First-principles data

| formula | space group | functional | energy of mixing from HfO2 and ZrO2 in the Pca21 structure [meV/atom] |
|---|---|---|---|
| monoclinic HfZrO4 | Pc | DFT (PBE) | 0.354 |